Simulation summary

## amorphous InGaZnO4, Ga atom (bonded to 5 O; 2.80 Å from the defect) at an O vacancy (charge +2; the missing O was bonded to 2 In, 1 Ga and 1 Zn; nearest metals In at 2.3 Å, Zn at 2.4 Å, In at 2.5 Å, Ga at 2.8 Å and Zn at 3.3 Å)
LAK on r²SCAN geometries results
remark: such values missed their lab check; a learned potential made the glass
⁷¹Ga C_Q: 21.5 MHz